crystal  case  theory  remark  result
SiO2(101) (α-cristobalite, 4.9 single silanols/nm²)  reaction O-AlMe2* + Me2NNH2 → O-AlMe(NHNMe2)* + CH4 (co-reactant's ligand exchange; following O-H* + AlMe3 → O-AlMe2* + CH4; the grafted Al is bonded to one O and one OH of the surface), 1.63 nm² cell  r2SCAN+rVV10  this method missed its lab check on barriers  E(TS) − E(adsorbed reactants) 0.77 eV; transition-state energy relative to the separated reactants -0.43 eV; reverse energy barrier from the product state before desorption 0.57 eV
otherwise bare Ge(001)-(2×1) strained −3.0% in plane  reaction SiH2Cl* → SiH2* + Cl* (decomposition of an adsorbed fragment; the group's Cl moves to a surface Ge atom that is three or more bonds from its site, and its Si atom bonds to a surface Ge atom that is two bonds from its site) at the two atoms of one dimer (Ge-SiH2Cl and Ge-Cl), 2.41 nm² cell  rev-vdW-DF2//r2SCAN+rVV10  r2SCAN+rVV10 missed its lab check on barriers; a higher saddle may lie on the way; a state with two lone dangling bonds may have a lower, spin-polarized form; other bonds change too; the reference surface relaxed to a lower form  E_a 1.00 eV; energy barrier of the reverse step 0.24 eV
β-Si3N4(0001) surface with 6.0 NH2 and 6.0 NH groups per nm²  etch step (*N)2(*NH)Si(NH2) + HCl(g) + H2O(g) → (*N)2(*NH)SiCl + H2O(g) + NH3(g) (HCl replacing NH2, with H2O as the proton's relay), 1.50 nm² cell  r2SCAN+rVV10  this method missed its lab check on barriers; a higher saddle may lie on the way; the saddle covers only a later part of the step  forward activation barrier starting from the adsorbed reactant 2.07 eV; transition-state energy relative to the separated reactants 0.30 eV
Si(100)(2×1) with two Cl atoms per dimer (one on each Si)  etch step Cl2(g) → Cl (held as an anion, near the surface but with no covalent bond to it) + Cl (on the site's own Si and its neighbour Ge), with the surface's Si-Ge parted (the first reaction of Cl2 near the Si-Ge back bond of (*Ge)2(*GeCl)SiCl; Ge in place of three of the site's Si neighbours), 1.18 nm² cell  HSE06-D3(BJ)//r2SCAN+rVV10 with a ωB97M-V cluster correction  r2SCAN+rVV10 missed its lab check on barriers; another bond may react more easily  E(TS) − E(adsorbed reactants) 0.98 eV; transition-state energy relative to the separated reactants 0.81 eV; E_a (reverse) 0.48 eV; overall activation barrier ΔE‡ (largest uphill difference between any state and a subsequent one) 0.98 eV